Computed values

[DFT-r2SCAN] MgPt2Sn3Sr2 in #8: plasma frequency = 3.46 eV, √⟨v_F²⟩ = 5.60 ×10⁵ m/s, bulk resistivity × electron mean free path = 25.4 ×10⁻¹⁶ Ω m², smallest intraband plasma frequency = 2.87 eV, maximum plasma frequency = 4.36 eV, product of bulk resistivity and mean free path (ρ0λ) along the optimal axis = 16.2 ×10⁻¹⁶ Ω m²
[r2SCAN+rVV10] As2NaSn2 in #166: plasma frequency = 2.74 eV, √⟨v_F²⟩ = 4.84 ×10⁵ m/s, bulk resistivity × electron mean free path = 33.9 ×10⁻¹⁶ Ω m², smallest intraband plasma frequency = 1.97 eV, maximum plasma frequency = 3.06 eV, product of bulk resistivity and mean free path (ρ0λ) along the optimal axis = 28.4 ×10⁻¹⁶ Ω m²